First-principles data

wurtzite AlN (P63mc), complex of a Mg atom occupying an Al lattice site and a Li atom occupying an Al lattice site, charge 0, spin 3/2, about Cs symmetry, nucleus: N with 2 Al at 1.86 Å, 1 Li at 1.97 Å and 1 Mg at 2.08 Å, with the most spin by r2SCAN on HSE06 geometries -> quadrupolar coupling constant CQ for nitrogen-14 5.32 MHz, site spin magnetisation (Voronoi-cell integration) 0.720 electrons
hexagonal BN, complex of a Mg atom occupying a B lattice site and a C atom occupying a B lattice site, at the measured lattice, charge +1, spin 1/2, about C1 symmetry, nucleus: N with 2 B at 1.42 to 1.43 Å and 1 Mg at 1.97 Å, with the most spin by r2SCAN on HSE06 geometries -> quadrupolar coupling constant CQ for nitrogen-14 2.81 MHz, site spin magnetisation (Voronoi-cell integration) 0.521 electrons
wurtzite GaN (P63mc), interstitial Ag, charge +2, spin 1/2, about Cs symmetry, nucleus: N with 3 Ga at 1.90 to 2.01 Å and 1 Ag at 2.07 Å, with the most spin by r2SCAN on HSE06 geometries -> quadrupolar coupling constant CQ for nitrogen-14 3.50 MHz, site spin magnetisation (Voronoi-cell integration) 0.550 electrons